First-principles data

NaAg4Sb2 in R-3m, -1.5% [1-100] uniaxial strain by rev-vdW-DF2 => density of states within about 0.2 eV of the Fermi level 0.308 states/eV per atom, energy relative to the unstrained cell 0.585 meV/atom, uniaxial stress, positive in tension -0.638 GPa
Hf2CSi in R-3m by r²SCAN+rVV10 => density of states within about 0.2 eV of the Fermi level 0.343 states/eV per atom, mean Fermi velocity 6.209 10⁵ m/s
W4Cr in R-3m, (11-20) in-plane biaxial strain of -3% by DFT-r2SCAN => density of states within about 0.2 eV of the Fermi level 0.476 states/eV per atom, energy relative to the unstrained cell 50.19 meV/atom, mean in-plane stress, positive in tension -18.72 GPa
WTaSe2Te2, isolated sheet by DFT-PBE => density of states within about 0.2 eV of the Fermi level 0.386 states/eV per atom
ZrTaN2 in P4/mmm by DFT-PBE => density of states within about 0.2 eV of the Fermi level 0.413 states/eV per atom, mean Fermi velocity 8.919 10⁵ m/s
AgNiAsCl in R3m by PBE+rVV10L => density of states within about 0.2 eV of the Fermi level 0.714 states/eV per atom, mean Fermi velocity 2.576 10⁵ m/s
ScAg in Pm-3m, at the lattice parameters of LaAg by r²SCAN+rVV10 => density of states within about 0.2 eV of the Fermi level 1.002 states/eV per atom
MnCo in P-6m2, uniaxial strain ∥ [0001]: +3%, transverse dimensions constant by DFT (LDA) => density of states within about 0.2 eV of the Fermi level 1.320 states/eV per atom, mean Fermi velocity 3.222 10⁵ m/s, energy relative to the unstrained cell 16.57 meV/atom, uniaxial stress, positive in tension 17.40 GPa
Nb2WCrN4 in Amm2, (001) in-plane biaxial strain of -1% by DFT-PBE => density of states within about 0.2 eV of the Fermi level 0.352 states/eV per atom, spin polarisation near the Fermi level 60.01 %, largest spin moment on one atom 1.505 μB
GdIr3 in Pm-3m by DFT-PBEsol => density of states within about 0.2 eV of the Fermi level 1.015 states/eV per atom, mean Fermi velocity 4.255 10⁵ m/s, spin polarisation near the Fermi level 13.21 %, largest spin moment on one atom 6.743 μB
Sn6O in P-31m by DFT-PBE => density of states within about 0.2 eV of the Fermi level 0.542 states/eV per atom
MgSnSTe in P4/mmm, at 2 GPa by DFT-PBEsol => density of states within about 0.2 eV of the Fermi level 0.103 states/eV per atom
B2 IrAl in Pm-3m by rev-vdW-DF2 (remark: doubtful) => density of states within about 0.2 eV of the Fermi level 0.285 states/eV per atom
Si4C in C2/m by DFT-PBE => density of states within about 0.2 eV of the Fermi level 0.073 states/eV per atom
SrInBi in P63/mmc, at the lattice parameters of SrAgBi by DFT-PBE => density of states within about 0.2 eV of the Fermi level 0.582 states/eV per atom
TiMoTe4, isolated sheet by DFT-PBEsol => density of states within about 0.2 eV of the Fermi level 0.728 states/eV per atom
TiTaTe4 in P-3m1, -4.5% uniaxial strain along [11-20] by r²SCAN+rVV10 => density of states within about 0.2 eV of the Fermi level 0.571 states/eV per atom
PtNiAgCu5 in Pmm2, uniaxial strain ∥ [001]: +1.5%, transverse dimensions constant by DFT-PBE => density of states within about 0.2 eV of the Fermi level 0.489 states/eV per atom, energy relative to the unstrained cell 1.638 meV/atom, uniaxial stress, positive in tension 2.513 GPa
beta-ThAs2 by DFT-PBEsol => density of states within about 0.2 eV of the Fermi level 0.363 states/eV per atom
MoReP2Cl2 in P-6m2, under 2 GPa pressure by DFT (LDA) => density of states within about 0.2 eV of the Fermi level 0.828 states/eV per atom
ScVSn2 in Pmn21, FM ordering by DFT-r2SCAN => density of states within about 0.2 eV of the Fermi level 0.409 states/eV per atom, spin polarisation near the Fermi level -35.58 %, largest spin moment on one atom 1.796 μB
ordered TiS0.5SeTe0.5 in P3m1, (0001) in-plane biaxial strain of -1.5% by DFT (LDA) => density of states within about 0.2 eV of the Fermi level 0.579 states/eV per atom
CeFeCoGe2 in I-4m2 by DFT-PBEsol (remark: doubtful) => density of states within about 0.2 eV of the Fermi level 1.137 states/eV per atom
Cr3Co3Ir2 in P-6m2, (0001) in-plane biaxial strain of +0.8% by DFT (LDA) => density of states within about 0.2 eV of the Fermi level 1.038 states/eV per atom, energy relative to the unstrained cell 2.851 meV/atom, mean in-plane stress, positive in tension 5.042 GPa
MgAg2In in Fm-3m by DFT-PBEsol (remark: doubtful: the k-mesh, or the interpolation on it, may be too coarse) => density of states within about 0.2 eV of the Fermi level 0.201 states/eV per atom, mean Fermi velocity 14.38 10⁵ m/s
MgZrOs2C4 in P4mm by DFT-PBE => density of states within about 0.2 eV of the Fermi level 0.518 states/eV per atom
CuCo2Ni in P3m1 by DFT-PBEsol (remark: doubtful) => density of states within about 0.2 eV of the Fermi level 0.766 states/eV per atom
Fe3Co2Ni in P4/mmm, +2% [001] uniaxial strain by DFT-PBE (remark: doubtful: the average over energy may be far from the value at the Fermi level itself, and can even change the other way) => density of states within about 0.2 eV of the Fermi level 1.023 states/eV per atom, spin polarisation near the Fermi level -73.29 %
Si3C in P-4m2 by DFT-PBEsol => density of states within about 0.2 eV of the Fermi level 0.155 states/eV per atom, mean Fermi velocity 4.147 10⁵ m/s
Re3Mn3In2C2 in P4mm, (110) in-plane biaxial strain of +0.5% by DFT-PBEsol (remark: not the ground state) => density of states within about 0.2 eV of the Fermi level 0.938 states/eV per atom, spin polarisation near the Fermi level 0.25 %, largest spin moment on one atom 2.024 μB, energy relative to the unstrained cell 0.479 meV/atom, mean in-plane stress, positive in tension 1.141 GPa
Y4PTe3 in Pm-3m by DFT-PBE (remark: doubtful) => density of states within about 0.2 eV of the Fermi level 0.452 states/eV per atom
AgCuGa in R3m by DFT (LDA) (remark: doubtful) => density of states within about 0.2 eV of the Fermi level 0.304 states/eV per atom